Task: estimate the LAK result for LaYAl2O6 (R32).
Answer: average electron effective mass 1.16 m_e

Q: What does mBJ give for orthorhombic Hf2ZrSiO8 (Amm2, #38)?
A: The average electron effective mass is 3.53 m_e.

Q: What does GFN1-xTB (tight binding) give for W2Mo2S3Se5 (Pm)?
A: The average electron effective mass is 0.85 m_e.

Q: What does DFT (r2SCAN) give for SrAl2HfO6 (P4/mmm)?
A: The average electron effective mass is 0.60 m_e.

Task: estimate the DFT (r2SCAN) result for monoclinic HfSi2O6 (C2, #5) (in the GeSi2O6 lattice).
Answer: average electron effective mass 0.52 m_e

Task: estimate the DFT (r2SCAN) result for trigonal ordered Cd0.5Zn0.5S0.5Se0.5 (P3m1, #156) ((0001)-plane biaxial strain: +0.75%).
Answer: average electron effective mass 0.14 m_e

Q: What does r²SCAN+rVV10 give for monoclinic ordered Hf0.5Ti0.5Si2N4 (Pm, #6) (remark: doubtful)?
A: The average electron effective mass is 1.71 m_e.

Task: estimate the DFT (PBE) result for cubic ordered Ba0.75Sr0.25O (Pm-3m, #221) (uniaxially strained by +4.5% along [001]).
Answer: average electron effective mass 0.52 m_e